First-principles data

| formula | space group | case | functional | calculated band gap [eV] |
|---|---|---|---|---|
| AlInGaBAs<sub>4</sub> | Pm | external pressure of 6 GPa | DD-r²SCANH | 1.04 |